DFT results

Formula & System & Theory & Remark & Initial-state O 1s binding-energy shift (relative to its element's mean in the defect-free film) [eV] & Initial-state O 1s binding-energy shift (relative to the same atom without the defect) [eV] \\
\hline
low-density a-InGaZnO4 (ρ = 5.53 g/cm³) & O atom (bonded to 1 In, 1 Ga and 1 Zn; 3.42 Å from the defect) at an O vacancy (charge 0; the missing O was bonded to 1 Ga and 3 Zn; nearest metals Zn at 1.7 Å, Ga at 1.8 Å, Zn at 2.2 Å, Zn at 3.3 Å and Zn at 3.5 Å) & r²SCAN & not checked against measurements; a learned potential made the glass; with the core hole its sign may differ & 0.15 & -0.01 \\